First-principles data

r2SCAN+rVV10 predicts that a freestanding Hf0.5Zr0.5O2 membrane with (011) faces and 8 cation layers, derived from the polar oIII polymorph (Pca2_1) (polar axis c, Hf and Zr in alternate planes, with 5 H2O taken up on each face per 37 Å² cell) (remark: not checked against measurements) has a cation interlayer relaxation Δd_7,8 vs. bulk (counted from the P+ surface) of 0.3 %.